Calculated properties

Ru(0001) (clean surface), surface Ru atom (bonded to 9 Ru, and to Si of the adsorbate; level with the adsorbate-free surface's top heavy atom) beside reacted SiMe3(OEt) (split into C4H11OSi (on Ru) and CH3 (on Ru)), surface concentration Γ = 0.99 nm⁻² / RPBE ΔSCF on r2SCAN+rVV10 geometries (remark: its lab check passed, but had no case like this; other products may be lower) / core-level Ru 3d5/2 binding energy (from the Fermi level, calibrated to one measured line) 279.59 eV / core-level Ru 3d5/2 binding-energy shift (relative to the substrate's own line) -0.40 eV
bare RuAl (110) substrate, surface Ru atom (bonded to 6 Al and 4 Ru, and to C and Si of the adsorbate; 0.2 Å above the adsorbate-free surface's top heavy atom) beside reacted SiMe3Cl (split into C2H6Si (on Ru), CH3 (on Ru) and Cl (on Al and Ru)), surface concentration Γ = 1.00 nm⁻² / RPBE ΔSCF on r2SCAN+rVV10 geometries (remark: its lab check passed, but had no case like this; its calibration, in a metal, may not carry over; other products may be lower) / core-level Ru 3d5/2 binding energy (from the Fermi level, calibrated to one measured line) 279.14 eV